Computed values

formula; symmetry; case; method; volume [Å³/atom]
trigonal Ba3Nb2SnO9; P-3m1, no. 164; (10-10) biaxial strain, ε = -2%; DFT-r2SCAN; 13.6